formula  space group  functional  remark  energy of formation [eV per atom]  measured
BaCaSn2O6  Pm  MACE-MPA-0 (machine-learned potential)  -  -2.29  -
Hf4TaN5  I4/mmm, no. 139  LAK  doubtful: it includes the strain energy of another functional's geometry  -1.61  -
ordered Cs0.5Rb0.5H  P4/mmm, no. 123  r2SCAN  -  -0.25  -
InVO4  Cmmm, no. 65  PBEsol  doubtful: it includes the strain energy of another functional's geometry  -1.93  -
HfGa4  Im-3m  PET-OMat-S (machine-learned potential)  -  0.10  -
ScReC2  P63/mmc  MS2  doubtful: it includes the strain energy of another functional's geometry  -0.36  -
ZrCl4  P2/c, no. 13  PBE+D3(BJ)  -  -1.92  formation enthalpy = -980.52 kJ/mol, or -2.0325 eV/atom (polycrystal, 298.15 K, chlorination calorimetry)
ordered Sn0.875Si0.125  Cm, no. 8  MACE-MPA-0 (machine-learned potential)  -  0.05  -
C15 TaV2  -  r2SCAN  -  -0.12  -
VTaC2  R-3m, no. 166  optB88-vdW  doubtful: it includes the strain energy of another functional's geometry  -0.59  -
CsTlTiBr6  P3m1, no. 156  PBE  -  -1.43  -
Fe2Co5Pt3  P3m1  PBE  doubtful: it includes the strain energy of another functional's geometry  0.10  -
Mn5FeGe2  Amm2  r2SCAN+rVV10  doubtful: it includes the strain energy of another functional's geometry  -0.09  -
CrFePtNi  P4mm, no. 99  LAK  doubtful: it includes the strain energy of another functional's geometry  -0.01  -
WCrB8  C2/m, no. 12  PET-OMat-S (machine-learned potential)  -  -0.16  -
Ga3AlAs3Bi  Amm2  PBEsol  -  -0.20  -